{"formula": "aqueous Si–N cleavage of the Si(NHSiH3)2(NH2)-NHSiH3 cluster model of SiN_x with water as the reactant and H3PO4 as the promoter", "case": "extra explicit waters: 3, etchant: 1 M, mechanism: associative", "xc": "r²SCAN-D4/SMD//B3LYP-D4", "remark": "this method missed its lab check; the change with temperature is unreliable; another of the molecules may react from a side branch more easily; ωB97M-V's Si-N barriers are far below those from measured etch rates", "log10 of the Eyring rate constant per bond (s⁻¹) at 80 °C and 1 M etchant": 6.4}
{"formula": "the aqueous cleavage of the Si-O bond of Si(OH)F2-OSiH3 (a cluster model of SiO2) by acid hydrolysis with H3O⁺", "case": "4 further explicit waters, etchant at 1 mol/L, associative path", "xc": "ωB97M-V/C-PCM//B3LYP-D4", "remark": "this method missed its lab check; the change with temperature is unreliable; probably too high, as the hydronium must stay beside the bond", "log10 of the Eyring rate constant per bond (s⁻¹) at 80 °C and 1 M etchant": 1.0, "log10 of the Eyring rate constant per bond (s⁻¹) at 160 °C and 1 M etchant": 1.3}
{"formula": "aqueous cleavage of the Si-N bond of Si(NH2)F2-NHSiH3 (a cluster model of silicon nitride) by the HO2⁻ anion with its O-O bond intact", "case": "extra explicit waters: 3, etchant: 1 M, mechanism: associative", "xc": "PBE0-D3(BJ)/SMD//B3LYP-D4", "remark": "this method missed its lab check; the change with temperature is unreliable; ωB97M-V's Si-N barriers are far below those from measured etch rates", "log10 of the Eyring rate constant per bond (s⁻¹) at 80 °C and 1 M etchant": 6.5}
{"formula": "Ge-Se hydrolysis step in acidic wet etching of GeSe (modeled by the GeH2(OH)-SeGeH3 cluster) with aqueous H3O⁺", "case": "extra explicit waters: 3, etchant: 1 M, mechanism: associative", "xc": "PBE0-D3(BJ)/SMD//B3LYP-D4", "remark": "this method missed its lab check; the change with temperature is unreliable; probably too high, as the hydronium must stay beside the bond", "log10 of the Eyring rate constant per bond (s⁻¹) at 80 °C and 1 M etchant": -3.7, "log10 of the Eyring rate constant per bond (s⁻¹) at 160 °C and 1 M etchant": -2.4}
{"formula": "splitting of the SiH2-Si bond by HF2⁻ at a (100)-type edge atom of a water-solvated ten-atom silicon cage with dangling bonds saturated by hydrogen", "case": "extra explicit waters: 3, etchant: 1 M, mechanism: associative", "xc": "ωB97M-V/C-PCM//B3LYP-D4", "remark": "this method missed its lab check; rough, as its top isn't a saddle; B3LYP-D4 and ωB97M-V disagree, so the saddle may be misplaced", "log10 of the Eyring rate constant per bond (s⁻¹) at 25 °C and 1 M etchant": -3.1}
{"formula": "the aqueous cleavage of the Sc-N bond of ScF2(H2O)-NHSc(OH)2(H2O) (a cluster model of ScN) by OH⁻", "case": "3 further explicit waters, etchant at 1 mol/L, hydrolysis", "xc": "PBE0-D3(BJ)/SMD//B3LYP-D4", "remark": "this method missed its lab check; the change with temperature is unreliable; the metal has fewer neighbors than in many solids, so may react far more easily than its film; the metal may hold too few waters; ωB97M-V's barriers on metals are below measured ones; forms with a further bridge, which can be much lower, were left out", "log10 of the Eyring rate constant per bond (s⁻¹) at 80 °C and 1 M etchant": 5.6}
{"formula": "aqueous Ge–Si oxidation reaction between H2O2 and the GeHF2–SiH3 molecular cluster model of SiGe", "case": "stepwise oxidative pathway, 1 M etchant, 3 added explicit waters", "xc": "ωB97M-V/C-PCM//B3LYP-D4", "remark": "this method missed its lab check; ωB97M-V's barriers for Ge and SiGe are far above those from measured etch rates", "log10 of the Eyring rate constant per bond (s⁻¹) at 25 °C and 1 M etchant": -0.8}
{"formula": "wet-etch step in which H2O2 cleaves the Ga-N bond of Ga(OH)2(H2O)-NHGa(OH)2(H2O), a cluster representing GaN, in water without breaking its own O-O bond", "case": "3 extra explicit H2O, [etchant] = 1 M, incoming ligand coordinates to the metal first", "xc": "r²SCAN-D4/SMD//B3LYP-D4", "remark": "this method missed its lab check; the metal has fewer neighbors than in many solids, so may react far more easily than its film; the metal may hold too few waters; ωB97M-V's barriers on metals are below measured ones; forms with a further bridge, which can be much lower, were left out", "log10 of the Eyring rate constant per bond (s⁻¹) at 25 °C and 1 M etchant": -0.4}
{"formula": "reaction SiF3-OHf(OH)3 + H2O (aqueous Si–O cleavage, Hf silicate cluster model)", "case": "associative mechanism, in pure water, 3 extra water molecules treated explicitly", "xc": "PBE0-D3(BJ)/SMD//B3LYP-D4", "remark": "this method missed its lab check; the change with temperature is unreliable; the metal has fewer neighbors than in many solids, so may react far more easily than its film; the metal may hold too few waters; forms with a further bridge, which can be much lower, were left out", "log10 of the Eyring rate constant per bond (s⁻¹) in pure water at 80 °C": 5.6, "log10 of the Eyring rate constant per bond (s⁻¹) in pure water at 160 °C": 6.8}
{"formula": "aqueous H3PO4 cleavage of the B-N bond of the B(NH2)(OH)-NHB(NH2)2 cluster, a model of boron nitride", "case": "extra explicit waters: 3, etchant: 1 M, mechanism: associative", "xc": "r²SCAN-D4/SMD//B3LYP-D4", "remark": "this method missed its lab check; the change with temperature is unreliable; probably overstates the barrier, as another protonated group would leave first", "log10 of the Eyring rate constant per bond (s⁻¹) at 80 °C and 1 M etchant": 6.7, "log10 of the Eyring rate constant per bond (s⁻¹) at 160 °C and 1 M etchant": 7.5}
{"formula": "bond-breaking attack of HF with H3O⁺ on the Si–Si bond of the Si model cluster SiH2(OH)-SiH3 in water", "case": "with 3 extra water molecules treated explicitly, 1 mol L⁻¹ preassembled etchant, via an associative pathway", "xc": "PBE0-D3(BJ)/SMD//B3LYP-D4", "remark": "this method missed its lab check; the change with temperature is unreliable", "base-10 logarithm of the per-bond Eyring rate in s⁻¹ at 80 °C and a pre-associated etchant concentration of 1 mol L⁻¹": -4.2}
{"formula": "Si-O bond breaking by H3PO4(aq) plus H3O⁺(aq) in SiO2 modeled as a Si(OH)2F-OSi(OH)3 cluster", "case": "with 3 extra water molecules treated explicitly, 1 mol L⁻¹ preassembled etchant, via an associative pathway", "xc": "r²SCAN-D4/SMD//B3LYP-D4", "remark": "this method missed its lab check; the change with temperature is unreliable", "base-10 logarithm of the per-bond Eyring rate in s⁻¹ at 80 °C and a pre-associated etchant concentration of 1 mol L⁻¹": 2.8, "base-10 logarithm of the per-bond Eyring rate in s⁻¹ at 160 °C and a pre-associated etchant concentration of 1 mol L⁻¹": 2.3}
{"formula": "Si–O bond scission of Si(CH3)2–O by aqueous HF in cyclic Si(CH3)2O(SiH2O)3 (cluster model for a low-dielectric-constant organosilicate)", "case": "extra explicit waters: 3, etchant: 1 M, mechanism: associative", "xc": "PBE0-D3(BJ)/SMD//B3LYP-D4", "remark": "this method missed its lab check; the change with temperature is unreliable", "log10 of the Eyring rate constant per bond (s⁻¹) at 80 °C and 1 M etchant": -3.4}
{"formula": "Si–Sb bond breaking in the Sb-doped Si model cluster Si(OH)3–SbH2 by HF2⁻ in water", "case": "extra explicit waters: 3, etchant: 1 M, mechanism: associative", "xc": "PBE0-D3(BJ)/SMD//B3LYP-D4", "remark": "this method missed its lab check; the change with temperature is unreliable", "log10 of the Eyring rate constant per bond (s⁻¹) at 80 °C and 1 M etchant": 2.7}
{"formula": "rupture of the Si–N linkage of Si(NH2)3–NH2 (a molecular model of silicon nitride) on reaction with the F⁻ ion in water", "case": "extra explicit waters: 6, etchant: 1 M, mechanism: associative", "xc": "PBE0-D3(BJ)/SMD//B3LYP-D4", "remark": "this method missed its lab check; the change with temperature is unreliable; ωB97M-V's Si-N barriers are far below those from measured etch rates", "log10 of the Eyring rate constant per bond (s⁻¹) at 80 °C and 1 M etchant": 5.0}
{"formula": "reaction of H3PO4 with Si(OH)2F–OSi(OH)3 (model compound for SiO2) that cleaves the Si–O linkage in aqueous solution", "case": "extra explicit waters: 3, etchant: 1 M, mechanism: associative", "xc": "ωB97M-V/C-PCM//B3LYP-D4", "remark": "this method missed its lab check", "log10 of the Eyring rate constant per bond (s⁻¹) at 25 °C and 1 M etchant": 3.1}
{"formula": "Ge-Ge bond-breaking attack of NH2O⁻(aq) on the GeH2(OH)-GeH3 cluster model of germanium", "case": "extra explicit waters: 3, etchant: 1 M, mechanism: associative", "xc": "ωB97M-V/C-PCM//B3LYP-D4", "remark": "this method missed its lab check; the change with temperature is unreliable; ωB97M-V's barriers for Ge and SiGe are far above those from measured etch rates", "log10 of the Eyring rate constant per bond (s⁻¹) at 80 °C and 1 M etchant": 2.6}
{"formula": "reaction of the HF2⁻ anion with Si(OH)2F–OSi(OH)3 (model compound for SiO2) that cleaves the Si–O linkage in water", "case": "no added explicit waters, c(etchant) = 1 mol dm⁻³, via an associative pathway", "xc": "LC-ωPBE-D3(BJ)/SMD//B3LYP-D4", "remark": "this method missed its lab check; the change with temperature is unreliable; with so few waters the barrier may be far off", "log10 of the Eyring rate constant per bond (s⁻¹) at 80 °C and 1 M etchant": 6.9}
{"formula": "Si-H bond cleavage in Si(GeH3)3-H (SiGe cluster model) by aqueous NH2O⁻", "case": "extra explicit waters: 3, etchant: 1 M, mechanism: associative", "xc": "LC-ωPBE-D3(BJ)/SMD//B3LYP-D4", "remark": "this method missed its lab check; the change with temperature is unreliable", "log10 of the Eyring rate constant per bond (s⁻¹) at 80 °C and 1 M etchant": 0.1}
{"formula": "Si–O bond cleavage in Si(OH)3-OH by H2O in the aqueous phase", "case": "associative mechanism, in pure water, 4 extra water molecules treated explicitly", "xc": "ωB97M-V/C-PCM//B3LYP-D4", "remark": "this method missed its lab check; the change with temperature is unreliable", "log10 of the Eyring rate constant per bond (s⁻¹) in pure water at 80 °C": -3.2, "log10 of the Eyring rate constant per bond (s⁻¹) in pure water at 160 °C": -2.3}
{"formula": "reaction of H2SO4 with Si(OSiH3)2F–OSiH3 (model compound for SiO2) that cleaves the Si–O linkage in aqueous solution", "case": "with 3 extra water molecules treated explicitly, 1 mol L⁻¹ preassembled etchant, via an associative pathway", "xc": "ωB97M-V/C-PCM//B3LYP-D4", "remark": "this method missed its lab check; the change with temperature is unreliable", "base-10 logarithm of the per-bond Eyring rate in s⁻¹ at 80 °C and a pre-associated etchant concentration of 1 mol L⁻¹": 0.9, "base-10 logarithm of the per-bond Eyring rate in s⁻¹ at 160 °C and a pre-associated etchant concentration of 1 mol L⁻¹": 1.1}
{"formula": "the aqueous cleavage of the Si-Si bond of SiH(SiH3)2-SiH3 (a cluster model of silicon) by water", "case": "6 further explicit waters, in pure water, associative path", "xc": "ωB97M-V/C-PCM//B3LYP-D4", "remark": "this method missed its lab check; the change with temperature is unreliable", "log10 of the Eyring rate constant per bond (s⁻¹) in pure water at 80 °C": -10.8, "log10 of the Eyring rate constant per bond (s⁻¹) in pure water at 160 °C": -8.2}
{"formula": "aqueous scission of the Si-Si bond in SiF2-Si by F⁻ together with NH4⁺ on the edge of a 10-atom silicon cage terminated with H, a cluster model of Si (100)", "case": "with 3 extra water molecules treated explicitly, 1 mol L⁻¹ preassembled etchant, via an associative pathway", "xc": "PBE0-D3(BJ)/SMD//B3LYP-D4", "remark": "this method missed its lab check; the change with temperature is unreliable", "base-10 logarithm of the per-bond Eyring rate in s⁻¹ at 80 °C and a pre-associated etchant concentration of 1 mol L⁻¹": 4.0}
{"formula": "aqueous cleavage of the Si-O bond of Si(OH)3-OPO(OH)2 (a cluster model of phosphosilicate glass) by OH⁻ with N(CH3)4⁺", "case": "with 3 extra water molecules treated explicitly, 1 mol L⁻¹ preassembled etchant, via an associative pathway", "xc": "PBE0-D3(BJ)/SMD//B3LYP-D4", "remark": "this method missed its lab check; the change with temperature is unreliable", "base-10 logarithm of the per-bond Eyring rate in s⁻¹ at 80 °C and a pre-associated etchant concentration of 1 mol L⁻¹": 4.5}